## CrAuSn₄ (space group P4/mcc), 119Sn Mössbauer spectroscopy
r2SCAN meta-GGA results
isomer shift against CaSnO3 or SnO2 (Sn): 2.40 mm/s
quadrupole splitting (Sn): 1.04 mm/s
field gradient Vzz (Sn): -12.5 ×10²¹ V/m²
field gradient's asymmetry (Sn): 0.12

## Ba₄RhSn (space group C2/c), 119Sn Mössbauer spectroscopy
r2SCAN meta-GGA results
isomer shift against CaSnO3 or SnO2 (Sn): 1.98 mm/s
quadrupole splitting (Sn): -0.90 mm/s
field gradient Vzz (Sn): 10.7 ×10²¹ V/m²
field gradient's asymmetry (Sn): 0.34

## In2SnMoO8 (space group Cmmm), 119Sn Mössbauer spectrum
r2SCAN meta-GGA results
isomer shift against CaSnO3 or SnO2 (Sn): 0.22 mm/s
quadrupole splitting (Sn): 1.73 mm/s
field gradient Vzz (Sn): -20.3 ×10²¹ V/m²
field gradient's asymmetry (Sn): 0.40

## Nb₄VSn₂ (space group R3̄m), 119Sn Mössbauer spectroscopy
r2SCAN meta-GGA results
isomer shift against CaSnO3 or SnO2 (Sn): 1.53 mm/s
quadrupole splitting (Sn): -0.23 mm/s
field gradient Vzz (Sn): 2.75 ×10²¹ V/m²
field gradient's asymmetry (Sn): 0.00

## Mg₄GaSn (space group C2/m), 119Sn Mössbauer spectroscopy
r2SCAN meta-GGA results
isomer shift against CaSnO3 or SnO2 (Sn): 2.23 mm/s
quadrupole splitting (Sn): 0.78 mm/s
field gradient Vzz (Sn): -9.02 ×10²¹ V/m²
field gradient's asymmetry (Sn): 0.50

## Cs2Hg2SnI4 (space group I4/mmm), 119Sn Mössbauer spectrum
r²SCAN+rVV10 results
isomer shift against CaSnO3 or SnO2 (Sn): 3.57 mm/s
quadrupole splitting (Sn): 0.74 mm/s
field gradient Vzz (Sn): -8.93 ×10²¹ V/m²
field gradient's asymmetry (Sn): 0.00

## Ca₂Rh₄Ga₃Sn (space group P4̄m2), 119Sn Mössbauer spectroscopy
r2SCAN meta-GGA results
isomer shift against CaSnO3 or SnO2 (Sn): 1.71 mm/s
quadrupole splitting (Sn): 0.50 mm/s
field gradient Vzz (Sn): -6.04 ×10²¹ V/m²
field gradient's asymmetry (Sn): 0.00

## CaPd₄ZnSn₂ (space group R3̄m), 119Sn Mössbauer spectroscopy
r2SCAN meta-GGA results
isomer shift against CaSnO3 or SnO2 (Sn): 1.64 mm/s
quadrupole splitting (Sn): -0.82 mm/s
field gradient Vzz (Sn): 9.94 ×10²¹ V/m²
field gradient's asymmetry (Sn): 0.00

## ZnIn₂SnF₆ (space group R3̄), 119Sn Mössbauer spectroscopy
r2SCAN meta-GGA results
isomer shift against CaSnO3 or SnO2 (Sn): 4.37 mm/s
quadrupole splitting (Sn): 1.29 mm/s
field gradient Vzz (Sn): -15.6 ×10²¹ V/m²
field gradient's asymmetry (Sn): 0.00

## AgMnSnS4 (space group Imma), 119Sn Mössbauer spectrum
r2SCAN meta-GGA results
isomer shift against CaSnO3 or SnO2 (Sn): 1.20 mm/s
quadrupole splitting (Sn): -0.61 mm/s
field gradient Vzz (Sn): 7.17 ×10²¹ V/m²
field gradient's asymmetry (Sn): 0.34

## MgSn2 (space group Fddd), 119Sn Mössbauer spectrum
r2SCAN meta-GGA results
isomer shift against CaSnO3 or SnO2 (Sn): 2.64 mm/s
quadrupole splitting (Sn): -0.51 mm/s
field gradient Vzz (Sn): 5.96 ×10²¹ V/m²
field gradient's asymmetry (Sn): 0.50

## Cu₅SnAs (space group P4/mmm), 119Sn Mössbauer spectroscopy
r2SCAN meta-GGA results
isomer shift against CaSnO3 or SnO2 (Sn): 1.59 mm/s
quadrupole splitting (Sn): 0.84 mm/s
field gradient Vzz (Sn): -10.1 ×10²¹ V/m²
field gradient's asymmetry (Sn): 0.00